compound; case; theory; remark; result
α-quartz silica; interstitial F atom paired with an interstitial F atom, charge -1, spin 1/2, about C1 symmetry, nucleus: O with 2 Si at 1.63 to 1.75 Å, 2.25 Å from the atom with the most spin; DFT-HSE06; "this charge is never the stable one; HSE06, which gave the structure, may spread the hole too far"; "isotropic ¹⁷O HFCC -43.4 MHz; oxygen-17 anisotropic hyperfine constant b, defined by A∥ = a + 2b -59.3 MHz; nuclear quadrupole coupling constant of ¹⁷O 5.93 MHz; quadrupolar asymmetry parameter ηQ 0.74; Voronoi spin population of the atom 0.359 electrons; s-orbital spin population in the atom's PAW sphere 0.008 electrons"
monoclinic hafnia; Ru substituting for Hf, charge -1, spin 1/2, about C1 symmetry, nucleus: O with 1 Ru at 2.00 Å and 2 Hf at 2.04 to 2.06 Å, 2.0 Å from the atom with the most spin; r²SCAN on HSE06 geometries; in a test radical the isotropic part was over 25% off the all-electron value; "isotropic ¹⁷O HFCC -1.08 MHz; oxygen-17 anisotropic hyperfine constant b, defined by A∥ = a + 2b -4.96 MHz"